DFT (r2SCAN) predicts that a two-dimensional structure of TiSnPtSe6 (space group Cm, #8) (3-layer slab) has an IP of 5.7 eV. DFT (r2SCAN) predicts that a neutral platinum vacancy in SrPtAs (space group P63/mmc, #194) (24-atom supercell) has an average outward displacement of the defect's nearest neighbors of 0.068 Å and a maximum host-atom displacement of 0.068 Å. r2SCAN+rVV10 predicts that a sheet of graphite (C) (space group P63/mmc) (2 layers) has a mean nearest-neighbour distance of 1.418 Å, a z_max − z_min of the atomic positions of 3.357 Å and a mean interlayer spacing ⟨d⟩ of 3.356 Å. DFT-PBEsol gives a (010)-oriented diaspore-type HGaO2 surface (6.0-Å-thick slab) an IP of 7.4 eV. DFT (r2SCAN) gives a neutral lithium vacancy (site 2 of 2) in Föppl-structure LiO (32-atom supercell) an average outward displacement of the defect's nearest neighbors of 0.012 Å and a maximum host-atom displacement of 0.092 Å. DFT-PBE predicts that a neutral Zn vacancy (next to 3 Se and 1 Te) in Zn3SSeTe (space group P3m1) (under +0.75% of biaxial strain in the (0001) plane (on the ordered crystal's own axes), 24-atom cell, from the pure elements) (remark: doubtful) has an energy of formation of 2.4 eV. PET-OMAD-S (machine-learned potential) predicts that In3P2Sb (space group P3m1, #156) has a shear modulus (VRH average) of 24.25 GPa, an isotropic Young's modulus in the Voigt–Reuss–Hill (VRH) scheme of 63.22 GPa, an elastic stiffness c11 of 86.93 GPa, an elastic stiffness c12 of 37.50 GPa, an elastic stiffness c13 of 32.14 GPa and an elastic stiffness c33 of 106.1 GPa. DFT (r2SCAN) predicts that ε-FeSi-type NiSi has a DOS near E_F (about ±0.2 eV) of 0.310 states/eV per atom.